DFT results

We ran HSE06 hybrid DFT on Br₂ILi₆N [#12] and found that its calculated minimum direct energy gap is 3.61 eV.
When AgIrP₂Se₆ [#163] is calculated with r²SCAN+rVV10, the volume per atom is 23.1 Å3/atom.